{"compound": "Sn-substituted Pca2₁ HfO2, 6.25% of cation sites", "system": "stress-free, one quasi-random Hf30Sn2O64 cell, single domain, axis 1 the long one and 3 along the polarization as counted from fluorite", "method": "LDA", "remark": "not checked against measurements", "piezoelectric charge constant d33 [pm/V]": -2.7, "piezoelectric charge constant d31 [pm/V]": -2.3, "piezoelectric charge constant d32 [pm/V]": -1.6, "piezoelectric charge constant d15 [pm/V]": -2.1, "piezoelectric charge constant d24 [pm/V]": 6.7, "effective piezoelectric coefficient d33,f of a clamped film along c [pm/V]": -3.99}
{"compound": "polar orthorhombic ZrO2 (No. 29) with Y on 6.25% of cation sites, filling adjacent cation planes perpendicular to the b axis one after another, and compensating vacancies on 1.56% of O sites", "system": "stress-free, Zr30Y2O63 cell, single domain, axis 1 the long one and 3 along the polarization as counted from fluorite", "method": "HSE", "remark": "not checked against measurements", "piezoelectric charge constant d33 [pm/V]": -1.7, "piezoelectric charge constant d31 [pm/V]": -3.7, "piezoelectric charge constant d32 [pm/V]": -2.9, "piezoelectric charge constant d15 [pm/V]": -4.2, "piezoelectric charge constant d24 [pm/V]": 7.5, "effective piezoelectric coefficient d33,f of a clamped film along c [pm/V]": -3.60}
{"compound": "polar orthorhombic (Pca21) HfO2 with N on 3.12% of the anion sites and compensating vacancies on 1.56% of the O sites", "system": "stress-free, Hf32O61N2 cell, single domain, axis 1 the long one and 3 along the polarization as counted from fluorite", "method": "HSE", "remark": "not checked against measurements", "piezoelectric charge constant d33 [pm/V]": -1.0, "piezoelectric charge constant d31 [pm/V]": -3.2, "piezoelectric charge constant d32 [pm/V]": -1.5, "piezoelectric charge constant d15 [pm/V]": -2.6, "piezoelectric charge constant d24 [pm/V]": 5.7, "effective piezoelectric coefficient d33,f of a clamped film along c [pm/V]": -2.34}
{"compound": "wurtzite-type AlN doped with magnesium on 8.33% of the cation sites and oxygen on 8.33% of the anion sites", "system": "stress-free, one quasi-random Al44Mg4N44O4 cell, single domain", "method": "GGA-PBEsol", "remark": "the same calculation in r2SCAN+rVV10 missed its lab check", "piezoelectric charge constant d33 [pm/V]": 7.2, "piezoelectric charge constant d31 [pm/V]": -3.0, "piezoelectric charge constant d15 [pm/V]": -3.4, "effective piezoelectric coefficient d33,f of a clamped film along c [pm/V]": 5.23}
{"compound": "wurtzite AlN with Ga on 12.5% of the cation sites and Y on 12.5% of the cation sites", "system": "stress-free, one quasi-random Al36Ga6Y6N48 cell, single domain", "method": "r2SCAN+rVV10", "remark": "this method missed its lab check", "piezoelectric charge constant d33 [pm/V]": 8.1, "piezoelectric charge constant d31 [pm/V]": -3.5, "piezoelectric charge constant d15 [pm/V]": -4.1, "effective piezoelectric coefficient d33,f of a clamped film along c [pm/V]": 5.41}
{"compound": "wurtzite Al0.67Sc0.33N with Mg on 8.33% of the cation sites and Hf on 8.33% of the cation sites", "system": "stress-free, one quasi-random Al24Sc16Hf4Mg4N48 cell, single domain", "method": "HSE", "remark": "the same calculation in r2SCAN+rVV10 missed its lab check", "piezoelectric charge constant d33 [pm/V]": 69.7, "piezoelectric charge constant d31 [pm/V]": -23.4, "piezoelectric charge constant d15 [pm/V]": -1.6, "effective piezoelectric coefficient d33,f of a clamped film along c [pm/V]": 24.32}
{"compound": "La–Ti co-doped polar o-phase Hf0.5Zr0.5O2 (Pca2_1) with La on 6.25% and Ti on 3.12% of cation sites, compensated by vacancies on 1.56% of O sites", "system": "stress-free, one quasi-random Zr15Hf14La2TiO63 cell, single domain, axis 1 the long one and 3 along the polarization as counted from fluorite", "method": "r²SCAN", "remark": "not checked against measurements", "piezoelectric charge constant d33 [pm/V]": -2.1, "piezoelectric charge constant d31 [pm/V]": -6.4, "piezoelectric charge constant d32 [pm/V]": -2.5, "piezoelectric charge constant d15 [pm/V]": -6.8, "piezoelectric charge constant d24 [pm/V]": 7.5, "effective piezoelectric coefficient d33,f of a clamped film along c [pm/V]": -4.49}
{"compound": "polar Pca2₁ phase of HfO2 with 6.25 cat.% Al and 6.25 cat.% Ta", "system": "stress-free, one quasi-random Hf28Al2Ta2O64 cell, single domain, axis 1 the long one and 3 along the polarization as counted from fluorite", "method": "HSE", "remark": "not checked against measurements", "piezoelectric charge constant d33 [pm/V]": -2.2, "piezoelectric charge constant d31 [pm/V]": -9.5, "piezoelectric charge constant d32 [pm/V]": -1.0, "piezoelectric charge constant d15 [pm/V]": -8.4, "piezoelectric charge constant d24 [pm/V]": 6.1, "effective piezoelectric coefficient d33,f of a clamped film along c [pm/V]": -4.15}
{"compound": "Ca and Zr co-doped wurtzite GaN (16.7% and 16.7% of cation sites, respectively)", "system": "stress-free, one quasi-random Ga32Ca8Zr8N48 cell, single domain", "method": "GGA-PBEsol", "remark": "the same calculation in r2SCAN+rVV10 missed its lab check", "piezoelectric charge constant d33 [pm/V]": 13.4, "piezoelectric charge constant d31 [pm/V]": -5.8, "piezoelectric charge constant d15 [pm/V]": -5.0, "effective piezoelectric coefficient d33,f of a clamped film along c [pm/V]": 7.24}
{"compound": "Al–Ce co-doped polar o-phase HfO2 (Pca2_1) with Al on 6.25% and Ce on 3.12% of cation sites, compensated by vacancies on 1.56% of O sites", "system": "stress-free, one quasi-random Hf29Al2CeO63 cell, single domain, axis 1 the long one and 3 along the polarization as counted from fluorite", "method": "GGA-PBEsol", "remark": "not checked against measurements", "piezoelectric charge constant d33 [pm/V]": -2.9, "piezoelectric charge constant d31 [pm/V]": -2.2, "piezoelectric charge constant d32 [pm/V]": -2.1, "piezoelectric charge constant d15 [pm/V]": -1.6, "piezoelectric charge constant d24 [pm/V]": 9.9, "effective piezoelectric coefficient d33,f of a clamped film along c [pm/V]": -4.27}
{"compound": "polar Pca2₁ phase of Hf0.5Zr0.5O2 with 12.5 cat.% Ga and 12.5 cat.% Ta", "system": "stress-free, one quasi-random Hf12Zr12Ga4Ta4O64 cell, single domain, axis 1 the long one and 3 along the polarization as counted from fluorite", "method": "r²SCAN", "remark": "not checked against measurements; the polar phase is strongly distorted; uncertain, as one strain is very soft; functionals disagree widely", "piezoelectric charge constant d33 [pm/V]": -6.2}
{"compound": "vacancy-compensated Mg-doped wurtzite Al0.67Sc0.33N (Mg on 12.5% of cation sites, vacancies on 4.17% of N sites)", "system": "stress-free, one quasi-random Al26Sc16Mg6N46 cell, single domain", "method": "HSE", "remark": "the same calculation in r2SCAN+rVV10 missed its lab check", "piezoelectric charge constant d33 [pm/V]": 36.4, "piezoelectric charge constant d31 [pm/V]": -12.4, "piezoelectric charge constant d15 [pm/V]": -2.3, "effective piezoelectric coefficient d33,f of a clamped film along c [pm/V]": 17.68}